## TaAl3 in I4/mmm, #139, stoichiometric crystal, D022 structure
RPBE + transition-state theory with r²SCAN vibrations results
remark: the same calculation in r2SCAN missed its lab check on diffusion in compounds; a lower path may exist
E_a(Ta, ∥ c, 300 °C) for net transport, non-tracer: 3.94 eV
base-10 logarithm of the net-transport diffusion coefficient of tantalum along [001], as distinct from its tracer value, in cm²/s at 100 °C: -53.2
base-10 logarithm of the net-transport diffusion coefficient of tantalum along [001], as distinct from its tracer value, in cm²/s at 300 °C: -34.6
base-10 logarithm of the net-transport diffusion coefficient of tantalum along [001], as distinct from its tracer value, in cm²/s at 400 °C: -29.5

## TaSi2 in P6222, stoichiometric crystal
RPBE + transition-state theory with r²SCAN vibrations results
remark: the same calculation in r2SCAN missed its lab check on diffusion in compounds; a lower path may exist
E_a(Ta, ∥ c, 300 °C) for net transport, non-tracer: 5.13 eV
base-10 logarithm of the net-transport diffusion coefficient of tantalum along [001], as distinct from its tracer value, in cm²/s at 100 °C: -69.9
base-10 logarithm of the net-transport diffusion coefficient of tantalum along [001], as distinct from its tracer value, in cm²/s at 300 °C: -45.7
base-10 logarithm of the net-transport diffusion coefficient of tantalum along [001], as distinct from its tracer value, in cm²/s at 400 °C: -39.0

## Ta2Si in I4/mcm, 0.2 at.% excess Si
r²SCAN + transition-state theory with r²SCAN vibrations results
remark: this method missed its lab check on diffusion in compounds; a lower path may exist
E_a of Ta net-transport diffusivity (not tracer) at 300 °C, ⊥ c: 4.90 eV
log10[D_Ta (cm² s⁻¹)] for net mass transport, not tracer diffusion, at 100 °C, ⊥ c: -68.7
log10[D_Ta (cm² s⁻¹)] for net mass transport, not tracer diffusion, at 300 °C, ⊥ c: -45.6
log10[D_Ta (cm² s⁻¹)] for net mass transport, not tracer diffusion, at 400 °C, ⊥ c: -39.2
in-plane (basal) D_0 for net mass transport of Ta, non-tracer: 0.003 cm²/s
activation volume for net-transport (non-tracer) diffusion of Ta in the basal plane: 1.00 atomic volumes